When a sheet of H2ZnO2 (space group P-3m1) (4 layers) is calculated with r²SCAN+D3(BJ)-ATM, the E_vac − E_CBM is 0.96 eV. We ran GGA-PBEsol on a (100)-oriented Hg2MgS2Se surface (space group I-4m2, #119) (t_film = 6.3 Å) and found that its E_vac − E_CBM is 4.36 eV. We ran revTPSS on a sheet of tetragonal bismuth oxychloride (space group P4/nmm, #129) (1-layer slab) and found that its E_vac − E_CBM is 4.65 eV. When the (11-20) surface of In3AlN4 (space group P3m1) (6.9 Å film) is calculated with GGA-PBE, the E_vac − E_CBM is 4.63 eV. When a sheet of 1T-hafnium diselenide (2 ML) is calculated with PBE0@PBE, the E_vac − E_CBM is 4.39 eV. We ran GGA-PBE on a (110)-oriented thortveitite-type yttrium disilicate surface (t_film = 10.8 Å) and found that its E_vac − E_CBM is 2.10 eV. We ran GGA-PBEsol on a (110)-oriented B1 scandium nitride surface (t_film = 6.3 Å) and found that its E_vac − E_CBM is 2.63 eV. We ran HSE on a sheet of CdCl2-type cobalt chloride (1-layer slab) and found that its E_vac − E_CBM is 4.03 eV. We ran revTPSS on a (010)-oriented tantalum pentoxide surface (space group Pmmn, #59) (t_film = 13.1 Å) and found that its E_vac − E_CBM is 4.51 eV. Experiment gives Ta2O5 (phase not stated) an electron affinity of 3.3 eV. When a (110)-oriented niobium phosphide surface (space group I41md, #109) (t_film = 8.2 Å) is calculated with GGA-PBE, the E_vac − E_CBM is 3.67 eV. When a (111)-oriented vacancy-ordered double perovskite rubidium hexachlorotellurate surface (space group Fm-3m, #225) (t_film = 12.2 Å) is calculated with r²SCAN, the E_vac − E_CBM is 3.46 eV. We ran revPBE on a (11-20)-oriented GeSi3C3Sn surface (space group P3m1, #156) (t_film = 8.3 Å) and found that its E_vac − E_CBM is 4.06 eV.